First-principles data

We ran r2SCAN on Ti2MoPd (P4/mmm) and found that its elastic constant C11 is 273 GPa, its elastic constant C12 is 144 GPa, its elastic constant C13 is 110 GPa, its elastic constant C33 is 287 GPa, its elastic constant C44 is 32.9 GPa and its elastic constant C66 is 43.8 GPa.

When ZrSn(PO4)2 (C2/m) is calculated with r2SCAN, the elastic constant C46 is 14.7 GPa.

When C12H14I6N2 (P-1) is calculated with r2SCAN+rVV10, the elastic constant C44 is 11.1 GPa, the elastic constant C55 is 3.4 GPa, the elastic constant C66 is 4.9 GPa, the elastic constant C14 is 4.5 GPa, the elastic constant C15 is 2.6 GPa and the elastic constant C16 is 2.9 GPa.

We ran r2SCAN+rVV10 on LaPTe (Pnma) and found that its elastic constant C11 is 120 GPa, its elastic constant C12 is 7.1 GPa, its elastic constant C13 is 38.8 GPa, its elastic constant C22 is 135 GPa, its elastic constant C23 is 32.9 GPa and its elastic constant C33 is 80.0 GPa.

We ran r2SCAN on V4CN (C2/m) and found that its elastic constant C46 is -57.3 GPa.

We ran r2SCAN on ScUS3 (Cmcm) and found that its elastic constant C11 is 162 GPa, its elastic constant C12 is 50.3 GPa, its elastic constant C13 is 49.8 GPa, its elastic constant C22 is 124 GPa, its elastic constant C23 is 61.2 GPa and its elastic constant C33 is 155 GPa.

We ran r2SCAN on Bi2Mo3O12 (C2/c) and found that its elastic constant C46 is -1.5 GPa.

When BaMgGeS4 (P21/m) is calculated with r2SCAN+rVV10, the elastic constant C46 is -0.3 GPa.

We ran r2SCAN on AgGa2Al3 (C2/m) and found that its elastic constant C46 is 1.2 GPa.

We ran r2SCAN+U on Sm2Mo2O7 (I41/a) and found that its elastic constant C16 is -0.1 GPa.

We ran r2SCAN on Ba2ZrF8 (Pnma) and found that its elastic constant C11 is 66.2 GPa, its elastic constant C12 is 29.6 GPa, its elastic constant C13 is 36.2 GPa, its elastic constant C22 is 96.4 GPa, its elastic constant C23 is 55.1 GPa and its elastic constant C33 is 132 GPa.

When PtZn2 (Cmcm) is calculated with r2SCAN, the elastic constant C11 is 283 GPa, the elastic constant C12 is 107 GPa, the elastic constant C13 is 102 GPa, the elastic constant C22 is 242 GPa, the elastic constant C23 is 135 GPa and the elastic constant C33 is 271 GPa.

We ran r2SCAN on Ag2PdSnF8 (P-1) and found that its elastic constant C11 is 32.1 GPa, its elastic constant C12 is 26.7 GPa, its elastic constant C13 is 26.2 GPa, its elastic constant C22 is 42.3 GPa, its elastic constant C23 is 33.6 GPa and its elastic constant C33 is 79.9 GPa.

We ran r2SCAN on Mn3Ni5 (Cmmm) and found that its elastic constant C44 is 132 GPa, its elastic constant C55 is 142 GPa and its elastic constant C66 is 137 GPa.

We ran r2SCAN on TiV2B2 (P4/mbm) and found that its elastic constant C11 is 514 GPa, its elastic constant C12 is 83.1 GPa, its elastic constant C13 is 130 GPa, its elastic constant C33 is 399 GPa, its elastic constant C44 is 187 GPa and its elastic constant C66 is 167 GPa.

We ran r2SCAN on W3CoB3 (Cmcm) and found that its elastic constant C11 is 591 GPa, its elastic constant C12 is 248 GPa, its elastic constant C13 is 244 GPa, its elastic constant C22 is 640 GPa, its elastic constant C23 is 192 GPa and its elastic constant C33 is 650 GPa.

When NbV8Al2 (C2/m) is calculated with r2SCAN, the elastic constant C46 is -4.5 GPa.

When Ta2CN (P4/mmm) is calculated with r2SCAN, the elastic constant C11 is 577 GPa, the elastic constant C12 is 314 GPa, the elastic constant C13 is 150 GPa, the elastic constant C33 is 743 GPa, the elastic constant C44 is 140 GPa and the elastic constant C66 is 310 GPa.

We ran r2SCAN on LiPuO2(AsO4) (P-1) and found that its elastic constant C24 is -6.2 GPa, its elastic constant C25 is -3.8 GPa, its elastic constant C26 is -0.3 GPa, its elastic constant C34 is -4.2 GPa, its elastic constant C35 is -13.6 GPa and its elastic constant C36 is -10.2 GPa.

When SrHgAs2O7 (P-1) is calculated with r2SCAN, the elastic constant C45 is -0.2 GPa, the elastic constant C46 is -1.9 GPa and the elastic constant C56 is -1.7 GPa.

We ran r2SCAN on Hf4ZrN4 (I4/m) and found that its elastic constant C16 is 10.9 GPa.

When Ti8CN2 (C2/m) is calculated with r2SCAN, the elastic constant C11 is 266 GPa, the elastic constant C12 is 102 GPa, the elastic constant C13 is 116 GPa, the elastic constant C22 is 291 GPa, the elastic constant C23 is 81.9 GPa and the elastic constant C33 is 300 GPa.

We ran r2SCAN on BiScO3 (C2/c) and found that its elastic constant C11 is 189 GPa, its elastic constant C12 is 40.2 GPa, its elastic constant C13 is 81.4 GPa, its elastic constant C22 is 145 GPa, its elastic constant C23 is 54.5 GPa and its elastic constant C33 is 224 GPa.

When ZrMnGe (Pnma) is calculated with r2SCAN, the elastic constant C44 is 90.4 GPa, the elastic constant C55 is 87.8 GPa and the elastic constant C66 is 110 GPa.